YPt2In [P63/mmc, No. 194]; PBEsol with spin–orbit coupling; root mean square Fermi speed 0.47 ×10⁶ m/s; coupling weighted logarithmic mean phonon energy 11 meV; coupling weighted root mean square phonon energy 13 meV; lambda times mean square phonon energy 68 meV²; phonon energy below which half of lambda lies 11 meV; highest phonon energy 24 meV
ThCu2 [P6/mmm, No. 191]; PBEsol with spin–orbit coupling; root mean square Fermi speed 0.44 ×10⁶ m/s; coupling weighted logarithmic mean phonon energy 9.1 meV; coupling weighted root mean square phonon energy 12 meV; lambda times mean square phonon energy 67 meV²; phonon energy below which half of lambda lies 10 meV; highest phonon energy 26 meV
ullmannite-type PdSbTe; PBEsol with spin–orbit coupling; root mean square Fermi speed 0.54 ×10⁶ m/s; coupling weighted logarithmic mean phonon energy 11 meV; coupling weighted root mean square phonon energy 13 meV; lambda times mean square phonon energy 63 meV²; phonon energy below which half of lambda lies 10 meV; highest phonon energy 22 meV
B2 TaW; r²SCAN; root mean square Fermi speed 0.72 ×10⁶ m/s; coupling weighted logarithmic mean phonon energy 13 meV; coupling weighted root mean square phonon energy 17 meV; lambda times mean square phonon energy 130 meV²; phonon energy below which half of lambda lies 17 meV; highest phonon energy 25 meV
CaIrGe3 [I4mm, No. 107]; PBEsol with spin–orbit coupling; root mean square Fermi speed 0.59 ×10⁶ m/s; coupling weighted logarithmic mean phonon energy 13 meV; coupling weighted root mean square phonon energy 16 meV; lambda times mean square phonon energy 120 meV²; phonon energy below which half of lambda lies 13 meV; highest phonon energy 34 meV
CaCu5-type LaCu5 [P6/mmm]; r²SCAN; root mean square Fermi speed 0.50 ×10⁶ m/s; coupling weighted logarithmic mean phonon energy 11 meV; coupling weighted root mean square phonon energy 14 meV; lambda times mean square phonon energy 93 meV²; phonon energy below which half of lambda lies 12 meV; highest phonon energy 31 meV
BaAuAl2 [Cmcm]; r²SCAN; root mean square Fermi speed 0.62 ×10⁶ m/s; coupling weighted logarithmic mean phonon energy 14 meV; coupling weighted root mean square phonon energy 19 meV; lambda times mean square phonon energy 150 meV²; phonon energy below which half of lambda lies 17 meV; highest phonon energy 41 meV
cubic Laves phase ThMg2; PBEsol with spin–orbit coupling; root mean square Fermi speed 0.37 ×10⁶ m/s; coupling weighted logarithmic mean phonon energy 7.8 meV; coupling weighted root mean square phonon energy 12 meV; lambda times mean square phonon energy 64 meV²; phonon energy below which half of lambda lies 7.0 meV; highest phonon energy 43 meV
SmNiGe3 [Cmmm]; r²SCAN; root mean square Fermi speed 0.68 ×10⁶ m/s; coupling weighted logarithmic mean phonon energy 13 meV; coupling weighted root mean square phonon energy 15 meV; lambda times mean square phonon energy 100 meV²; phonon energy below which half of lambda lies 12 meV; highest phonon energy 37 meV
LaCoSi3 [I4mm, No. 107]; r²SCAN; root mean square Fermi speed 0.50 ×10⁶ m/s; coupling weighted logarithmic mean phonon energy 25 meV; coupling weighted root mean square phonon energy 29 meV; lambda times mean square phonon energy 330 meV²; phonon energy below which half of lambda lies 25 meV; highest phonon energy 45 meV
CaNbO3 [Pnma, No. 62]; r²SCAN; root mean square Fermi speed 0.49 ×10⁶ m/s; coupling weighted logarithmic mean phonon energy 34 meV; coupling weighted root mean square phonon energy 44 meV; lambda times mean square phonon energy 650 meV²; phonon energy below which half of lambda lies 37 meV; highest phonon energy 85 meV
LaPdGa6 [P4/mmm, No. 123]; r²SCAN; root mean square Fermi speed 0.75 ×10⁶ m/s; coupling weighted logarithmic mean phonon energy 11 meV; coupling weighted root mean square phonon energy 15 meV; lambda times mean square phonon energy 100 meV²; phonon energy below which half of lambda lies 11 meV; highest phonon energy 32 meV